We ran DFT (r2SCAN) on B2 Ga1 P3(100) surface [Imm2] (thickness t = 6.7 Å) and found that its electron affinity (EA) is 4.8 eV.
When Ba2 O5 Y2(010) surface [C2/m] (thickness t = 6.4 Å) is calculated with DFT (PBEsol), the electron affinity (EA) is 1.2 eV.
We ran DFT (PBEsol) on Ti at the Sc position in a sheet of P1 S4 Sc1 (1 of 6 replaced) and found that its electron affinity (EA) is 4.6 eV.
When Br6 Rb2 Te1(101) surface [I4/m] (thickness t = 6.2 Å) is calculated with hybrid DFT (HSE06), the electron affinity (EA) is 3.5 eV.
When Ge2 Pt3 Si1 Ti3(100) surface [Imm2] (thickness t = 8.3 Å) is calculated with TM, the electron affinity (EA) is 4.2 eV.
We ran HSEsol on Gd2S3-type Y2O3(001) surface (thickness t = 12.8 Å) and found that its electron affinity (EA) is 1.2 eV. In experiments on Y2O3 (Ia-3), the electron affinity is 1.84 eV.
We ran hybrid DFT (HSE06) on a 2D sheet of Br3 Rh1 and found that its electron affinity (EA) is 4.2 eV.
When a 2D sheet of Cl1 Hg1 Te1 [P-1] (3 ML) is calculated with rVV10, the electron affinity (EA) is 4.9 eV.
When Hf2 O6 Ti1(001) surface [P4_2/mnm] (thickness t = 18.7 Å) is calculated with DFT (PBEsol), the electron affinity (EA) is 2.2 eV.
We ran hybrid DFT (HSE06) on Ag1 La1 S1 Sr1 Te2(010) surface [Cmcm] (thickness t = 7.2 Å) and found that its electron affinity (EA) is 2.7 eV.
We ran TASK on a 2D sheet of I1 O2 Ta1 [Cmcm] (1 monolayer) and found that its electron affinity (EA) is 4.4 eV.
When Ag6 O6 Te1(11-20) surface [R-3] (thickness t = 10.3 Å) is calculated with DFT (PBEsol), the electron affinity (EA) is 4.9 eV.
When Mg1 Te3 Zn2(110) surface [Cmc2_1] (thickness t = 12.8 Å) is calculated with DFT (PBEsol), the electron affinity (EA) is 3.4 eV.
We ran HISS on F6 Ni1 Pd1(11-20) surface [R-3] (thickness t = 12.3 Å) and found that its electron affinity (EA) is 7.3 eV.
We ran DFT (r2SCAN) on a slab model of the (100) surface of Ag1 Br2 Cs1 (approx. thickness 10 Å, Li instead of the outermost Ag) and found that its electron affinity (EA) is 2.1 eV.
We ran DFT (PBEsol) on Rb1 Sb1(001) surface [P2_12_12_1] (thickness t = 12.7 Å) and found that its electron affinity (EA) is 1.5 eV.
When Gd1 S2(001) surface [P2_1/c] (thickness t = 15.5 Å) is calculated with DFT (PBEsol), the electron affinity (EA) is 4.0 eV.
We ran r²SCAN+rVV10 on the (10-10) surface of CsK2At3 [P-3m1] (18.1 Å film) and found that its electron affinity (EA) is 1.9 eV.
When a sheet of Hf3S2Se2Te2 [C2] (2 layers) is calculated with vdW-DF, the electron affinity (EA) is 4.9 eV.
We ran hybrid DFT (HSE06) on a (110) film of SrTiF6 (about 9 Å thick (on the ordered crystal's own axes), with H for the outermost F) and found that its electron affinity (EA) is 4.6 eV.
We ran HISS on Po3 Ra2 Sr1(10-10) surface [P-3m1] (thickness t = 13.1 Å) (remark: doubtful: the cell's symmetry or starting geometry may have kept it from a lower structure) and found that its electron affinity (EA) is 3.0 eV.
We ran hybrid DFT (HSE06) on the (110) surface of ZnTiO3 [Cmc21] (11.8 Å film) and found that its electron affinity (EA) is 3.6 eV.
We ran HSEsol on the (11-20) surface of CaMg2AsSb [P3m1] (6.7 Å film) and found that its electron affinity (EA) is 3.4 eV.
When the (100) surface of AlSiP3 [Pnma] (5.9 Å film) is calculated with hybrid DFT (HSE06) (remark: doubtful: the cells may differ in a second way, such as a distortion that only some of them made, so their differences needn't come from the stated change), the electron affinity (EA) is 3.9 eV.
When the (100) surface of InMnF3 [Ama2] (4.1 Å film) is calculated with BEEF-vdW (remark: not the ground state), the electron affinity (EA) is 3.1 eV.
We ran DFT (r2SCAN) on a 2D sheet of I6 Mg2 Mn1 [P-31m] (2 ML) and found that its electron affinity (EA) is 3.4 eV.
When a sheet of CdI2 is calculated with r²SCAN+rVV10, the electron affinity (EA) is 3.7 eV.
We ran r²SCAN+D3(BJ) on a 2D sheet of Br1 Rh1 Te1 [C2/m] (2 ML) and found that its electron affinity (EA) is 4.4 eV.
When ordered Sn0.5Ge0.5(001) surface [P2_1] (hydrogen-terminated film, 15.1 Å thick) is calculated with SOGGA, the electron affinity (EA) is 4.2 eV.
We ran hybrid DFT (HSE06) on Cd2 Hg1 Mg2 Te5(100) surface [Imm2] (thickness t = 6.9 Å) and found that its electron affinity (EA) is 3.4 eV.
When Ac1 Cl1 S1(110) surface [F-43m] (thickness t = 22.1 Å) is calculated with r²SCAN+rVV10, the electron affinity (EA) is 1.7 eV.
When the (110) surface of MgScGa [F-43m] (6.8 Å film) is calculated with hybrid DFT (HSE06), the electron affinity (EA) is 3.9 eV.